DFT results

formula & space group & system & method & remark & result \\
\hline
NH$_{2}$- and NH-covered beta-phase Si$_{3}$N$_{4}$(0001) (6.0 and 6.0 per nm², respectively) & - & N atom (in C4H12N2Si; bonded to 2 C and Si; accepting an H bond from N; one of 2 alike) of the adsorbed product of the step N-SiH(NMe2)2* + H → N-Si(NMe2)2* + H2 (earlier: SiH(NMe2)3 binds at N-H and loses NMe2 as HNMe2), adsorbate coverage of 0.67 per nm² & r²SCAN on r²SCAN+rVV10 geometries & the product may have lower forms & ground-state QTAIM charge of N -1.56 e; Bader charge on core-ionised N, counting the hole's positive charge -1.35 e; core-hole-induced increase in the adsorbate's Bader electron count (overestimates CT) 0.15; difference between the highest and lowest initial-state N 1s shifts of like atoms 0.06 eV \\
wurtzite GaN & P63mc & In on Ga's site next to Si on Ga's site, charge +1 & DFT-r2SCAN & - & Bader charge of one N atom 1.1 Å from the defect center -1.85 e; average net Bader charge of 2 nitrogen atoms at a distance of 2.4 Å from the defect centre -1.86 e; average net Bader charge of 2 nitrogen atoms at a distance of 2.7 Å from the defect centre -1.60 e; Bader charge of one N atom 3.2 Å from the defect center -1.86 e; Bader charge of one N atom 3.5 Å from the defect center -1.59 e; average net Bader charge of 2 gallium atoms at a distance of 3.5 Å from the defect centre 1.62 e \\
wurtzite aluminium nitride & - & Ge$_{Al}$–B$_{Al}$ complex, charge -1, atom: N with 1 B at 1.39 Å and 2 Al at 1.84 to 1.85 Å, 1.4 Å from the defect & DFT-r2SCAN & - & N Bader charge q (ground state) -2.28 e; change in N Bader charge relative to the perfect crystal 0.13 e \\
hydroxylated (0001) surface of α-Al$_{2}$O$_{3}$ with a bridging OH density of 15.3 nm⁻² & - & N atom (in C4H12N2Sb; bonded to 2 C and Sb; accepting an H bond from O; one of 2 alike) of the adsorbed product of the step O-H* + Sb(NMe2)3 → O-Sb(NMe2)2* + HNMe2, adsorbate coverage of 0.73 per nm² & r²SCAN on r²SCAN+rVV10 geometries & the product may have lower forms & ground-state QTAIM charge of N -1.28 e; difference between the highest and lowest initial-state N 1s shifts of like atoms 0.11 eV \\
bare TiN(100) surface & - & N atom (bonded to 2 C and Hf, and to Ti of the surface; one of 3 alike) of intact adsorbed Hf(NEtMe)4, adsorbate coverage of 0.56 per nm² & r²SCAN on r²SCAN+rVV10 geometries & the hole is probably overscreened in this small cell & Bader charge on core-ionised N, counting the hole's positive charge -1.20 e; core-hole-induced increase in the adsorbate's Bader electron count (overestimates CT) 0.54 \\
amorphous HfO$_{2}$ surface at a coverage of 6.7 OH per nm² & - & N atom (in C12H33HfN4; bonded to H, 2 C and Hf) of reacted Hf(NEtMe)4 (turned into C12H33HfN4 (with H from the slab, on O)), adsorbate coverage of 0.42 per nm² & r²SCAN on r²SCAN+rVV10 geometries & one small patch, and a learned potential made the glass; other products may be lower & ground-state QTAIM charge of N -1.17 e; Bader charge on core-ionised N, counting the hole's positive charge -1.19 e; core-hole-induced increase in the adsorbate's Bader electron count (overestimates CT) 0.07 \\